Computed values

| Formula | Symmetry | Case | Functional | E_f [eV] |
|---|---|---|---|---|
| Li₃HTeO₄ | P2₁/m | neutral Te vacancy (V_Te), pure-element reservoirs, 36-atom supercell | rVV10 | 7.57 |